First-principles data

| compound | space group | case | functional | remark | result |
|---|---|---|---|---|---|
| zircon-type hafnium silicate | - | N_O–Ti_Hf pair, charge 0, spin 1/2, about Cs symmetry, nucleus: O with 1 Si at 1.63 Å and 2 Hf at 2.11 to 2.28 Å, 2.86 Å from the atom with the most spin, mean of 2 alike | hybrid DFT (HSE06) | the sign means little, as η is near 1 | quadrupolar coupling constant χ of oxygen-17 2.77 MHz; EFG asymmetry parameter η 0.99 |
| wurtzite zinc oxide | - | Pd_Zn, charge +2, spin 1, about C3v symmetry, nucleus: O with 1 Pd at 2.01 Å and 3 Zn at 2.05 Å, 2.01 Å from the atom with the most spin | r2SCAN on HSE06 geometries | - | quadrupolar coupling constant χ of oxygen-17 -5.37 MHz; N↑ − N↓ in the atom's Voronoi cell 0.006 electrons |
| alpha-alumina | R-3c | Zn_Al–Zn_Al pair, charge -1, spin 1/2, about C1 symmetry, nucleus: O with 3 Al at 1.82 to 1.92 Å and 1 Zn at 1.95 Å, 2.65 Å from the atom with the most spin | r2SCAN on HSE06 geometries | HSE06, which gave the structure, may spread the hole too far | quadrupolar coupling constant χ of oxygen-17 2.17 MHz; N↑ − N↓ in the atom's Voronoi cell 0.023 electrons |
| monoclinic HfO2 | P21/c | Al on Hf's site next to Ti on Hf's site, charge 0, spin 1/2, about C1 symmetry, nucleus: O with 3 Hf at 2.02 to 2.16 Å, 2.97 Å from the atom with the most spin | r2SCAN on HSE06 geometries | a lower, rearranged state exists | quadrupolar coupling constant χ of oxygen-17 -0.89 MHz; N↑ − N↓ in the atom's Voronoi cell 0.026 electrons |
| rock-salt magnesium oxide | - | Fe_Mg, charge 0, spin 2, about C2h symmetry, nucleus: O with 5 Mg at 2.10 to 2.12 Å and 1 Fe at 2.12 Å, 2.12 Å from the atom with the most spin, mean of 2 alike | r2SCAN on HSE06 geometries | - | quadrupolar coupling constant χ of oxygen-17 -0.87 MHz; N↑ − N↓ in the atom's Voronoi cell 0.072 electrons |
| cubic yttrium oxide | - | Ca_Y–N_O pair, charge -1, spin 1/2, on the Y site with 6 O at a mean 2.28 Å, about C1 symmetry, nucleus: O with 4 Y at 2.26 to 2.31 Å, 3.0 Å from the atom with the most spin | hybrid DFT (HSE06) | the sign means little, as η is near 1 | quadrupolar coupling constant χ of oxygen-17 0.57 MHz; EFG asymmetry parameter η 0.91 |
| ordered Hf0.5Zr0.5O2 | Pc | Co_Hf, polar orthorhombic phase, Hf and Zr in alternate (001) planes, charge -3, spin 1, about C1 symmetry, nucleus: O with 2 Zr at 1.97 to 2.04 Å, 1 Co at 2.02 Å and 1 Hf at 2.88 Å, 2.02 Å from the atom with the most spin | hybrid DFT (HSE06) | the sign means little, as η is near 1 | quadrupolar coupling constant χ of oxygen-17 -1.59 MHz; EFG asymmetry parameter η 0.91 |
| monoclinic zirconia | - | Ta_Zr–Y_Zr pair, charge +1, spin 1/2, about C1 symmetry, nucleus: O with 3 Zr at 2.06 to 2.16 Å, 2.69 Å from the atom with the most spin | r2SCAN on HSE06 geometries | - | quadrupolar coupling constant χ of oxygen-17 -0.66 MHz; N↑ − N↓ in the atom's Voronoi cell 0.044 electrons |
| alpha-quartz silica | - | Tc_Si, charge -1, spin 2, about C2 symmetry, nucleus: O with 2 Si at 1.60 to 1.61 Å, 3.98 Å from the atom with the most spin, mean of 2 alike | r2SCAN on HSE06 geometries | - | quadrupolar coupling constant χ of oxygen-17 -5.05 MHz; N↑ − N↓ in the atom's Voronoi cell 0.003 electrons |
| zirconium silicate (ZrSiO4) | I41/amd | v_O, charge +1, spin 1/2, about Cs symmetry, nucleus: O with 1 Si at 1.66 Å and 2 Zr at 2.16 to 2.27 Å, 3.92 Å from the atom with the most spin | r2SCAN on HSE06 geometries | this charge is never the stable one; the sign means little, as η is near 1 | quadrupolar coupling constant χ of oxygen-17 3.36 MHz |
| tetragonal strontium titanate | - | substitutional vanadium impurity at the Ti site, charge 0, spin 1/2, about C1 symmetry, nucleus: O with 2 Ti at 1.90 to 2.00 Å and 2 Sr at 2.69 to 2.72 Å, 4.29 Å from the atom with the most spin, mean of 2 alike | r2SCAN on HSE06 geometries | some of the distortion may be the host's own | quadrupolar coupling constant χ of oxygen-17 -0.94 MHz; N↑ − N↓ in the atom's Voronoi cell 0.003 electrons |